Simulation summary

According to PBEsol, Mn3Si (Fm-3m) (+0.5% biaxial strain in the (001) plane) (remark: doubtful) has a density of 7.399 g/cm³, a mean nearest-neighbour (NN) spacing of 2.414 Å, a minimum distance from Si to its nearest neighbors of 2.414 Å, a maximum first-shell bond length around silicon of 2.414 Å and a lattice strain perpendicular to the (001) planes of -0.548 %. Experiment gives unstrained Mn3Si (cubic, Fm-3m) a density of 6.6 g/cm³.

At the r2SCAN level, Sc4Pd4SnPb (P4/mbm) shows a density of 8.018 g/cm³, a mean nearest-neighbour (NN) spacing of 2.796 Å, a cell length a of 7.623 Å and a c lattice constant of 6.639 Å.

At the PBEsol level, Hf8V (I4/mmm) shows a density of 13.36 g/cm³, a mean nearest-neighbour (NN) spacing of 2.908 Å, a cell length a of 10.85 Å, a c lattice constant of 3.122 Å and a mean first-shell distance at the Hf site of 3.126 Å.

At the PBEsol level, MoPtCo (P2_1/m, monoclinic) shows a density of 14.50 g/cm³, a mean nearest-neighbour (NN) spacing of 2.566 Å, a cell length a of 4.579 Å, a length of lattice vector b of 4.274 Å, a c lattice constant of 4.670 Å and a conventional unit-cell parameter β of 118.7 degrees.

At the HSE06 level, Rb3Cs3Cd6AsP5 (P31m, trigonal) shows a density of 4.476 g/cm³, a mean nearest-neighbour (NN) spacing of 2.968 Å, a cell length a of 7.718 Å, a c lattice constant of 11.21 Å and a mean bond length between the Cs site and its 12 nearest neighbours of 3.881 Å.

At the PBEsol level, Eu2PtCuAl4 (Amm2, orthorhombic) shows a density of 7.093 g/cm³, a mean nearest-neighbour (NN) spacing of 2.627 Å, a cell length a of 7.044 Å, a length of lattice vector b of 4.141 Å, a c lattice constant of 10.76 Å and a mean first-shell distance at the Eu site of 3.409 Å.

According to r2SCAN, Fr4Mg2Se3O (Cm, monoclinic) has a density of 5.499 g/cm³, a mean nearest-neighbour (NN) spacing of 2.719 Å, a cell length a of 15.06 Å, a length of lattice vector b of 6.388 Å, a c lattice constant of 8.189 Å and a conventional unit-cell parameter β of 113.8 degrees.

At the PBEsol level, Mn3Al4 (Immm, orthorhombic) shows a density of 4.810 g/cm³, a mean nearest-neighbour (NN) spacing of 2.477 Å, a cell length a of 2.662 Å, a length of lattice vector b of 4.078 Å, a c lattice constant of 17.35 Å and a mean first-shell distance at the Al site of 2.501 Å.

At the rev-vdW-DF2 level, PAt3 (R-3, rhombohedral) shows a density of 7.304 g/cm³, a mean nearest-neighbour (NN) spacing of 2.768 Å, a cell length a of 7.179 Å, a c lattice constant of 20.20 Å and a mean bond length between the P site and its 6 nearest neighbours of 2.917 Å.

At the PBEsol level, SnSi2 (I4/mmm, tetragonal) shows a density of 5.138 g/cm³, a mean nearest-neighbour (NN) spacing of 2.670 Å, a cell length a of 3.334 Å, a c lattice constant of 10.17 Å and a shortest interatomic distance involving Sn of 2.980 Å.

According to r2SCAN, Sc4CuO7 (C2/m) has a density of 4.478 g/cm³, a mean nearest-neighbour (NN) spacing of 2.016 Å, a cell length a of 11.48 Å, a length of lattice vector b of 3.685 Å, a c lattice constant of 8.275 Å and a conventional unit-cell parameter β of 131.2 degrees.

According to r2SCAN, WNbRu4Co2 (Pmm2, orthorhombic) has a density of 12.31 g/cm³, a mean nearest-neighbour (NN) spacing of 2.642 Å, a cell length a of 3.785 Å, a length of lattice vector b of 3.798 Å, a c lattice constant of 7.493 Å and a mean bond length between the W site and its 12 nearest neighbours of 2.674 Å.

At the r2SCAN level, CaCoC (P4/nmm, tetragonal) shows a density of 3.980 g/cm³, a mean nearest-neighbour (NN) spacing of 2.219 Å, a cell length a of 3.337 Å, a c lattice constant of 8.317 Å and a mean bond length between the Co site and its 4 nearest neighbours of 1.949 Å.

According to PBEsol, Ta6C (P-31m, trigonal) has a density of 15.92 g/cm³, a mean nearest-neighbour (NN) spacing of 2.147 Å, a cell length a of 5.120 Å, a c lattice constant of 5.044 Å and a mean first-shell distance at the Ta site of 2.147 Å.

At the PBEsol level, VCuIn2 (P4/mmm) shows a density of 8.659 g/cm³, a mean nearest-neighbour (NN) spacing of 2.819 Å, a cell length a of 4.170 Å, a c lattice constant of 3.795 Å and a mean bond length between the In site and its 12 nearest neighbours of 2.862 Å.

According to PBEsol, Cs4CrS4 (I-42m) has a density of 3.725 g/cm³, a mean nearest-neighbour (NN) spacing of 2.744 Å, a cell length a of 6.863 Å, a c lattice constant of 13.47 Å and a mean first-shell distance at the S site of 2.186 Å.